Calculated properties

Calculations on the reaction 3 Ir(C2H4)2Cp(g) + SiHCl3(g) + 5/2 H2(g) → Ir3Si(s) + 3 CpH(g) + 6 C2H4(g) + 3 HCl(g) with ωB97M-V with measured sublimation enthalpies and rev-vdW-DF2's formation energy of the solid (remark: this method missed its lab check) yield a heat of reaction at 298 K (ΔH) of 1.03 eV.

Calculations on the elementary step Mo(C6H6)(CO)2* + * → Mo(C6H6)(CO)* + CO* on Mo(110) with r2SCAN+rVV10//rev-vdW-DF2 (remark: this method puts whole depositions too far uphill; close to its periodic image, so may depend on the cell's size) yield a ΔE of reaction with adsorbates at infinite separation of -0.12 eV.

Calculations on the reaction O-H* + GeH4 → O-GeH3* + H2 on amorphous SiO2 dried to 1.4 free OH per nm², with strained Si atoms exposed (supercell area of 1.45 nm²) with HSE06-D3(BJ)//r2SCAN+rVV10 (remark: r2SCAN+rVV10 missed its lab check on barriers; one patch of a glass that a learned potential made; the slab has a lower form) yield a surface reaction barrier starting from the adsorbed state of 2.02 eV and an energy of the transition state with respect to the separated reactants of 1.62 eV.

With r2SCAN+rVV10, we obtain for As substituting for Si at the coincidence interface of C54 TiSi2(001) with two sheets of graphene (most stable site, one solute atom per 0.59 nm², matched at 1:4 surface cells, rotated by 0.1°, graphene strained by -2.8% and -3.4%, with a the shortest axis and c the longest) (remark: an idealized interface, with no sites tried inside the graphene) a r_min(As–Si) measured from the solute of 2.45 Å, a r_min(As–Ti) measured from the solute of 2.52 Å, a r_min(As–C) measured from the solute of 3.24 Å, an atoms-in-molecules (AIM) charge of the As solute atom of -0.88 e and a Voronoi polyhedral volume of the As solute atom of 19.3 Å3.

With PBE0-D3(BJ) on r2SCAN+rVV10 geometries, we obtain for the reaction Si-N + NH3 → Si-NH2 + H-N of one molecule with one Si-N bond in a-SiBCN containing 8 at.% H (Si28B24N54C8H10 cell) (one typical site: 1.74 Å bond, attacked Si with 4 N neighbors, leaving N with 1 B and 2 Si neighbors, angles to the bond 116° and 121°) (remark: the same calculation in r2SCAN+rVV10 missed its lab check on reaction energies; the glass is a bond-switching model; other bonds change too; this glass's gap and easiest reactions may be those of defects; the attacked bond doesn't fully break) an energy change on reaction, starting from the free gas and the gas-free glass (negative when favoured) of 1.41 eV.

With harmonic transition-state theory on RPBE//rev-vdW-DF2, we obtain for the elementary step SiHCl* + * → SiH* + Cl* on CoSi2(111) with Si termination (remark: the barrier may be too low, as DFT didn't follow the whole path) a log10 kf(200 °C) in s⁻¹ of 3.3, a log10 kf(300 °C) in s⁻¹ of 5.0, a log10 kf(400 °C) in s⁻¹ of 6.1 and a lg(k_rev/s⁻¹) at 300 °C, site-normalised, unit coverages of 6.0.

Calculations on the F-for-O substitution in amorphous In-Zn oxide with 1 In to every 3 Zn (at an O site with original bond lengths of 1.96, 1.96 and 1.99 Å (Zn–O) and 2.18 Å (In–O)) with DD-PBE0 (remark: a learned potential made the glass; not checked against measurements; one site in one model; may include the glass's own relaxation) yield a transition level (−1/+1) below Ec of -1.26 eV.

Calculations on an O atom (bonded to 2 In and 2 Zn; 4.00 Å from the defect) at an O vacancy (charge 0; the missing O was bonded to 2 In and 1 Ga; nearest metals In at 1.7 Å, In at 1.8 Å, Ga at 2.2 Å, In at 3.6 Å and Zn at 3.8 Å) in a-InGaZnO (In:Ga:Zn = 10:1:1) with r2SCAN meta-GGA (remark: not checked against measurements; a learned potential made the glass; it may ionize in a larger cell; with the core hole its sign may differ) yield an initial-state O 1s core-level shift (CLS) from the mean O binding energy in the defect-free film of -0.58 eV and an initial-state O 1s core-level binding energy shift relative to the same atom in the defect-free structure of -0.04 eV.

With r2SCAN+rVV10, we obtain for the reaction [C5H7O2]* + Mo(CO)6 → [C5H7O2]Mo(CO)5* + CO at a full inhibitor layer of acetylacetone (enol) (bound by Hacac + NH2* → C5H7O2* + NH3; 3.4 per nm²) on amorphous Si3N4, surface groups: 4.3 NH2/nm² + 4.3 NH/nm² (supercell area of 1.16 nm²) (remark: one patch of a glass that a learned potential made; the slab has a lower form) a QTAIM charge of the reacting O atom at the transition state of -1.21 e, a QTAIM charge of the reacting Mo atom at the transition state of 1.46 e and a QTAIM charge of the reacting C atom at the transition state of 1.16 e.

With HISS, we obtain for oxygen vacancy near the a-SiO2/a-InGaZnO4 interface (model 2) (at a depth of 4.4 Å in amorphous InGaZnO4 from interface 2, with 1 Ga, 1 In and 1 Zn nearest neighbors) (remark: one site in one model; one charge is only metastable; the glass itself may hold the carrier; the defect moves or rebonds away from this site; not converged with the cell's size; a lower structure may be missing; the same calculation in HSE06 missed its lab check) an E(+2/0) − EV, with EV of amorphous InGaZnO4 of 3.97 eV.

With ωB97M-V//ωB97X-D3(BJ), we obtain for gaseous Sn(vinyl)3 (name: trivinyltin) a Sn 5p component of the MO emptied upon vertical ionization of 57 %, a C 2p component of the MO emptied upon vertical ionization of 22 %, a Sn 5s component of the MO emptied upon vertical ionization of 13 % and a r.m.s. radius of the orbital that loses an electron on vertical ionisation of 2.1 Å.

With transition-state theory on r2SCAN+rVV10, we obtain for the reaction C6H9* + H2 → hexyne + H* at a full inhibitor layer of 3-hexyne (bound by hexyne → C6H9* + ½ H2; 3.2 per nm²) on bare Ru(0001) (1.57 nm² cell, gas at 10 Pa) (remark: this method missed its lab check on layers' densities and losses) an Arrhenius desorption energy E_des of the gaseous product, T = 250 °C of 2.72 eV, a log10 of the attempt frequency for desorption of the volatile product in s⁻¹ at 250 °C of 19.7 and a log10 of the desorption rate constant of the gaseous product in s⁻¹ at 250 °C of -6.5.

Calculations on the reaction OH* + PhSH → SPh* + H2O (PhSH = benzenethiol) on OH-terminated amorphous Al2O3 (7.2 OH nm⁻²) (1.11 nm² slab cell, gas phase at 10 Pa) with transition-state theory on r2SCAN+rVV10 (remark: this method missed its lab check on sticking probabilities; a lower path may exist; one patch of a glass that a learned potential made; the slab has a lower form) yield an activation energy of the reaction from the adsorbed state, from the local Arrhenius slope at 250 °C of 0.78 eV, a log10(ν / s⁻¹) of the reaction out of the adsorbed state at 250 °C of 11.2, a log10 of the forward rate constant from the adsorbed state (s⁻¹) at 250 °C of 3.7, a log10(k_−1/s⁻¹) for the reverse step at 250 °C of 11.2 and a log10 of the reactive sticking coefficient at 250 °C of -4.7.

With DD-RSH-CAM, we obtain for strontium replacing indium in rhombohedral indium gallium zinc oxide in R3m, no. 160 (remark: a lower state may be missing; this method missed its lab check on levels) a spectral width of the emission at T = 300 K (e⁻ capture, initial q = 0) of 0.65 eV.

With DFT (PBEsol), we obtain for Ca/Hf co-doped rocksalt AlN with 4.17% Ca and 4.17% Hf on the cation sites (zero stress, one Al44Ca2Hf2N48 special quasirandom structure (SQS)) (remark: not checked against measurements) a cell parameter a of 4.113 Å.

Calculations on the elementary step CH3* + * → CH2* + H* on RuAl(100) with Al termination with r2SCAN+rVV10//rev-vdW-DF2 (remark: not checked against measurements) yield a ΔE of reaction with adsorbates at infinite separation of 1.02 eV.